First-principles data

With PBE0-D3(BJ)//ωB97X-D3(BJ), we obtain for the gas-phase dissociative ionization e⁻ + SiMe2I → SiMe2 + I⁺ + 2 e⁻ (remark: not checked against measurements) a thermochemical threshold energy at 0 K of 12.96 eV.
With B2GP-PLYP-D3(BJ)//ωB97X-D3(BJ), we obtain for the Cl-loss channel forming InCl2(PH3)⁻ in DEA to gaseous InCl3(PH3) (remark: not checked against measurements) a thermochemical threshold energy at 0 K of 0.86 eV.
With ωB97M-V//ωB97X-D3(BJ), we obtain for the gas-phase dissociative electron attachment e⁻ + V(O)Me3 → VMe3⁻ + O (remark: not checked against measurements; unsure, as CCSD(T) disagrees) a thermochemical threshold energy at 0 K of 5.17 eV.
Calculations on dissociative ionization of gaseous SCl by electron impact to give S + Cl⁺ + 2 e⁻ with r²SCAN-D4//ωB97X-D3(BJ) (remark: not checked against measurements) yield a thermochemical threshold energy at 0 K of 16.10 eV.